Computed values

Within HSE06, a triclinic V2Se3(110) slab in P-1 (film thickness 8.0 Å) (remark: not the ground state; doubtful) is found to have a highest spin magnetic moment among all atomic sites of 2.399 Bohr magnetons.

Sb substituting for Te (next to 3 Ba, 2 Ca and 1 Sr) in monoclinic ordered Ba0.5Sr0.25Ca0.25Te in P2/m (on 1 of 16 sublattice sites) was studied in r²SCAN (remark: doubtful), where its highest spin magnetic moment among all atomic sites equals 0.521 Bohr magnetons.

Yb2FeS4 thiospinel was studied in HSE06 (remark: 4f moments left out), where its highest spin magnetic moment among all atomic sites equals 3.483 Bohr magnetons.

tetragonal Cs3FeBr5 in I4/mcm was studied in r2SCAN+rVV10, where its highest spin magnetic moment among all atomic sites equals 3.499 Bohr magnetons.

Within PBEsol, a rhombohedral KPrO2(11-20) slab in R-3m (film thickness 3.6 Å) (remark: doubtful: the result may have an error that comes from the set-up or the analysis) is found to have a highest spin magnetic moment among all atomic sites of 1.676 Bohr magnetons.

Within PBEsol, rhombohedral GdAlH6 in R-3m is found to have a highest spin magnetic moment among all atomic sites of 6.765 Bohr magnetons.

orthorhombic TiVO4 in Pmc2_1 was studied in LDA+U, where its highest spin magnetic moment among all atomic sites equals 1.019 Bohr magnetons.

Within HSE06, orthorhombic LaY2IrO7 in Cmcm is found to have a highest spin magnetic moment among all atomic sites of 1.072 Bohr magnetons.

Sb substituting for Te in cubic Rb3TeF in Pm-3m (on 1 of 7 sublattice sites) was studied in r²SCAN (remark: doubtful), where its highest spin magnetic moment among all atomic sites equals 0.697 Bohr magnetons.

W substituting for vanadium in triclinic Bi4V2O11 in P-1 (on 1 of 4 sublattice sites) was studied in TASK (remark: doubtful: differences from other cells or methods may come from unequal k-meshes, smearings or other settings), where its highest spin magnetic moment among all atomic sites equals 0.980 Bohr magnetons.

An isolated sheet of triclinic AuCoF6 in P-1 (3 ML) was studied in r²SCAN, where its highest spin magnetic moment among all atomic sites equals 3.034 Bohr magnetons.

trigonal Nb6Mn3O11 in P-3m1 was studied in mBEEF (remark: not the ground state), where its highest spin magnetic moment among all atomic sites equals 4.531 Bohr magnetons.